Computed values

| formula | space group | case | method | theoretical bandgap energy [eV] |
|---|---|---|---|---|
| Hg2SSe | Pmc21 | - | PBEsol | 0.00 |
| CuIn2PS2 | I-4m2 | (100) surface, 8.0 Å film | HSE06 | 0.84 |
| BeZnSe2 | P3m1 | - | GLLB-SC | 3.40 |
| nisbite (nickel diantimonide) | - | (001) surface, 9.7 Å film | r2SCAN+rVV10 | 0.00 |